DFT results

Task: estimate the DFT (r2SCAN) result for MgAs₂O₅ (P1̄).
Answer: bulk modulus 45 GPa